Computed values

We ran r²SCAN on HSE06 geometries on Mg on Si's site next to a vacancy of O in α-quartz SiO2 in P3221 (charge -1, spin 1/2, about C1 symmetry, nucleus: O with 1 Si at 1.55 Å and 1 Mg at 1.82 Å, 4.28 Å from the atom with the most spin) and found that its CQ(¹⁷O) is -2.21 MHz and its net spin within the atom's Voronoi cell is 0.009 electrons.

We ran r²SCAN on HSE06 geometries on a carbon atom occupying an oxygen lattice site in monoclinic hafnium oxide (charge +1, spin 1/2, on the O site with 3 Hf at a mean 2.08 Å, about C1 symmetry, nucleus: O with 1 C at 1.46 Å and 3 Hf at 2.20 to 2.22 Å, 1.46 Å from the atom with the most spin) and found that its CQ(¹⁷O) is -7.47 MHz and its net spin within the atom's Voronoi cell is 0.071 electrons.

We ran r²SCAN on HSE06 geometries on a carbon atom occupying an aluminum lattice site in α-alumina in R-3c, No. 167 (charge 0, spin 1/2, about C3 symmetry, nucleus: O with 3 Al at 1.76 to 1.86 Å, 2.63 Å from the atom with the most spin, mean of 3 alike) and found that its CQ(¹⁷O) is 3.23 MHz and its net spin within the atom's Voronoi cell is 0.014 electrons.

We ran r²SCAN on HSE06 geometries on Zn on In's site in InGaZnO4 in P2/m (Ga and Zn ordered in rows, charge 0, spin 1/2, on the In site with 6 O at a mean 2.19 Å, about C2h symmetry, nucleus: O with 1 Ga at 1.90 Å and 2 In at 2.16 Å, 2.82 Å from the atom with the most spin, mean of 2 alike) and found that its CQ(¹⁷O) is -2.32 MHz and its net spin within the atom's Voronoi cell is -0.002 electrons.